First-principles data

formula; space group; functional; result
NaHf4Cu2Si4P2Se2Cl; I4/mmm, no. 139; r2SCAN+rVV10; "ρ 7.36 g cm⁻³; formation energy with respect to competing phases 49 meV per atom; cohesive energy 5.35 eV per atom; total DOS at the Fermi energy 0.15 per eV per atom"
Bi2SeS2; Pnma; r2SCAN+rVV10; "ρ 7.14 g cm⁻³; formation energy with respect to competing phases 4 meV per atom; cohesive energy 3.23 eV per atom"
ScCu; Cmcm, no. 63; DFT (r2SCAN); "ρ 5.14 g cm⁻³; formation energy with respect to competing phases 31 meV per atom; cohesive energy 4.20 eV per atom; total DOS at the Fermi energy 0.81 per eV per atom"
Cu3Ti2Nb2O12; Pn-3; r2SCAN+U; ρ 5.35 g cm⁻³
Ta3MoC4; Pm-3m; DFT (r2SCAN); "ρ 13.04 g cm⁻³; formation energy with respect to competing phases 85 meV per atom; cohesive energy 7.96 eV per atom; total DOS at the Fermi energy 0.40 per eV per atom"
W9Al; P4/mmm, no. 123; DFT (r2SCAN); "ρ 17.70 g cm⁻³; cohesive energy 7.48 eV per atom; total DOS at the Fermi energy 0.542 per eV per atom"
CsPd2AlGe; P4/nmm, no. 129; DFT (PBEsol); "ρ 5.63 g cm⁻³; formation energy with respect to competing phases 66 meV per atom; total DOS at the Fermi energy 0.65 per eV per atom"
ScPaHf23Si7O64; P1, no. 1; DFT (r2SCAN); "ρ 9.05 g cm⁻³; formation energy with respect to competing phases 75 meV per atom; cohesive energy 7.47 eV per atom"
Ho3N2; P-3m1, no. 164; r2SCAN+D4; "ρ 9.83 g cm⁻³; formation energy with respect to competing phases 36 meV per atom; total DOS at the Fermi energy 0.27 per eV per atom"
melilite-type distrontium magnesium disilicate; -; DFT (r2SCAN); "ρ 3.69 g cm⁻³; formation energy with respect to competing phases -18 meV per atom; cohesive energy 6.11 eV per atom"
Sn(OH)F3; P21/m, no. 11; r2SCAN+rVV10; "ρ 4.47 g cm⁻³; formation energy with respect to competing phases 76 meV per atom; cohesive energy 4.01 eV per atom"
CsNdS2; R-3m, no. 166; r2SCAN+rVV10; "ρ 4.59 g cm⁻³; formation energy with respect to competing phases -142 meV per atom"
Cs2SrTa2O7; I4/mmm; r2SCAN+rVV10; "ρ 7.21 g cm⁻³; cohesive energy 6.37 eV per atom"
YGa3Te6; P-31c; r2SCAN+rVV10; "ρ 4.41 g cm⁻³; formation energy with respect to competing phases 50 meV per atom; cohesive energy 3.50 eV per atom"
SrCaLaCu2ZnSi3; P63mc, no. 186; DFT (r2SCAN); "ρ 4.61 g cm⁻³; formation energy with respect to competing phases 12 meV per atom; cohesive energy 4.00 eV per atom; total DOS at the Fermi energy 0.23 per eV per atom"
CaPb2Bi2; R-3m, no. 166; DFT (r2SCAN); "ρ 8.26 g cm⁻³; formation energy with respect to competing phases -15 meV per atom; cohesive energy 2.84 eV per atom; total DOS at the Fermi energy 0.06 per eV per atom"